HBr/α-Al2O3(1-102), hydroxylated (terminal OH: 4.1 nm⁻², bridging OH: 4.1 nm⁻²), coverage 0.82 × 10¹⁴ cm⁻², molecular state; r2SCAN+rVV10 (remark: at best metastable, as a reacted form is lower in r2SCAN+rVV10); net Bader charge on the adsorbate: 0.01 e; vacuum level shift on adsorption: -0.12 eV
Zr(C2H4)F3 adsorbate on D0₂₃-type ZrAl3(110), Al termination; rev-vdW-DF2; net Bader charge on the adsorbate: -2.41 e; work function change on adsorption (one adsorbate per 1.47 nm²): -0.16 eV; highest harmonic wavenumber of the adsorbate: 2967 cm-1
Al(CH3CH(CH2)CH3)Cl on the Al-terminated Ni2Al3(10-11) surface; rev-vdW-DF2; net Bader charge on the adsorbate: -0.50 e; work function change on adsorption (one adsorbate per 1.21 nm²): 0.11 eV; highest harmonic wavenumber of the adsorbate: 2999 cm-1
O3 adsorbed on Ru(0001) precovered with 1.3 dmbd per nm², 1.59 nm² cell, dmbd: 2,3-dimethylbutadiene; rev-vdW-DF2 (remark: includes a transfer of charge that depends on the cell, and is probably overstated; an adsorbed state may be short-lived; only a state on top of the layer, and a chemisorbed one may have been missed; it may split as it lands); net Bader charge on the adsorbate: -0.49 e; work function change on adsorption: 0.96 eV; highest harmonic wavenumber of the adsorbate: 1025 cm-1
OH/graphite(0001), coverage 0.77 × 10¹⁴ cm⁻², molecular state; r2SCAN+rVV10; net Bader charge on the adsorbate: -0.46 e; work function change on adsorption: 0.34 eV; magnitude of the adsorbate's Hirshfeld spin moment: 0.02 μB
TiBr4 adsorbed on Al-terminated γ-TiAl(110) precovered with 3.7 CH3CH(CH2)CH3 per nm², periodic surface cell of 1.37 square nanometres; rev-vdW-DF2 (remark: the surface itself rearranges; the program warned about an electronic state; an adsorbed state may be short-lived; may include a further rebuilding of the surface); net Bader charge on the adsorbate: -0.15 e; work function change on adsorption: 0.60 eV; highest harmonic wavenumber of the adsorbate: 379 cm-1
Ta(N(CH3)2)5(NH3) adsorbed on N-terminated ε-TaN(10-11); rev-vdW-DF2 (remark: some starts fell apart, so it may be short-lived); net Bader charge on the adsorbate: 0.02 e
AlH(EtCp) adsorbed on Al/Ru-terminated RuAl(110); rev-vdW-DF2 (remark: an adsorbate's ring lies on the surface, and has nearly left its metal; some starts fell apart, so it may be short-lived); net Bader charge on the adsorbate: 0.20 e; work function change on adsorption (one adsorbate per 1.01 nm²): -0.95 eV; highest harmonic wavenumber of the adsorbate: 3075 cm-1